## Ca2Ti2SnO8 (calcium titanium tin oxide) (C2/m, monoclinic), +3% strain along the [001] axis, no transverse cell relaxation
r²SCAN+D3(BJ)-ATM results
harmonic average of the effective mass of holes over crystal directions: 2.607 mₑ
energy relative to the unstrained structure: 9.353 meV/atom
uniaxial stress (tension positive): 7.667 GPa